Computed values

With DFT (r2SCAN), we obtain for W (tungsten) in Im-3m, No. 229 (under a constant hydrostatic pressure of 4 GPa, in shear on (112) along [-1-11], other stresses relaxed, stress and strain counted from the hydrostatic state) a distance between the W-W neighbours that the load stretches most (at 17.5% shear strain) of 3.447 Å, a distance between the W-W neighbours that the load stretches most (at 19.2% shear strain) of 3.479 Å and a distance between the W-W neighbours that the load stretches most (at 21% shear strain) of 3.511 Å.